Calculations on SnTiNb2S4Se4 in C2/m with rMS-RPBEl (remark: doubtful: it includes the strain energy of another functional's geometry) yield a ΔE_mix vs. P-3m1 NbSnS2Se2 and P-3m1 NbTiS2Se2 of 23.78 meV atom⁻¹.